## non-crystalline InGaZnO₄ formed by cooling at 270 kelvin per picosecond, O atom (bonded to 2 Ga and 1 Zn at 1.84 to 1.99 Å), melt-quench model no. 8, without defects
r2SCAN meta-GGA results
remark: such values missed their lab check; a learned potential made the glass
electric quadrupole coupling constant C_Q of the O-17 nucleus: 4.35 MHz
quadrupolar asymmetry: 0.79